First-principles data

We ran r2SCAN+rVV10 on SrCu2Ge2(103) surface (space group I4/mmm) and found that its surface energy γ is 1.05 J/m².
We ran r2SCAN meta-GGA on Fe3Ge (space group Pm-3m) and found that its formation energy from the elements is -0.08 eV per atom.
When VGe2(11-21) surface (space group P6222) is calculated with r2SCAN meta-GGA, the E_vac − EF is 4.34 eV.
When TaAu2 (space group P6/mmm) is calculated with r2SCAN+rVV10, the plasma energy along the a direction is 3.27 eV, the plasma frequency for light polarized along b is 3.27 eV, the plasma energy along the c direction is 7.40 eV and the max. eigenvalue of the ωp tensor is 7.40 eV.
We ran r2SCAN, static, by perturbation theory on BONH2 (space group Cc) and found that its powder average of the second-order non-linear coefficient d at zero frequency is 1.40 pm/V and its maximum static SHG coefficient for parallel polarizations is 2.04 pm/V.
When CsMg2BiSe(010) surface (space group Cmcm) is calculated with r2SCAN+rVV10, the surface energy γ is 0.31 J/m².
When Ag2ZnO2 (space group P41212) is calculated with r2SCAN meta-GGA, the shear modulus is 28 GPa and the Young modulus is 76 GPa.
When ZrI2 (space group P63/mmc) is calculated with HSE06+D3, the formation energy from the elements is -1.06 eV per atom. When ZrI2 (phase not stated) is measured, the formation enthalpy is -259.41 kJ/mol, or -0.89619 eV/atom (298 K).
When Ni2Ir (space group Cmcm) is calculated with r2SCAN meta-GGA, the hyperbolic bandwidth is 0.00 eV, the chroma in the L*a*b* color space is 1, the perceptual lightness L* is 86, the a* (CIE 1976 L*a*b*) is 0.00, the CIELAB b* is 1 and the smallest principal value of ħω_p is 3.38 eV.
When YAlF6 (space group Fm-3m) is calculated with DD-r2SCANH with spin-orbit coupling, the theoretical band gap is 13.73 eV.
When Fe3CoGe4 (space group R3) is calculated with r2SCAN meta-GGA, the net magnetization is 0.00 μ_B/atom.
We ran r2SCAN+rVV10 on Gd2CoIrB4 (space group Pmn21) and found that its net magnetization is 0.00 μ_B/atom.